rutile tin dioxide (P42/mnm), Zn-on-Sn substitution, charge +2, spin 2, about C2v symmetry, nucleus: Sn with 6 O at 2.04 to 2.07 Å, 4.71 Å from the atom with the most spin, mean of 2 alike by r²SCAN on HSE06 geometries (remark: a lower, rearranged state exists; the isotropic part lacks core polarization) → isotropic ¹¹⁹Sn hyperfine coupling constant A_iso 15.1 MHz, ¹¹⁹Sn dipolar hyperfine coupling T (A∥ = a_iso + 2T) 0.11 MHz